Calculated properties

| crystal | space group | functional | V/N [Å³/atom] |
|---|---|---|---|
| RbMnFeS3 | Pnna | DFT (r2SCAN) | 25.0 |